Computed values

Li2O (Pnma), element: Li by GIPAW in r²SCAN-L, on the structure from r²SCAN → mean shift of ⁷Li 2.7 ppm, largest span of ⁷Li's shielding 4.9 ppm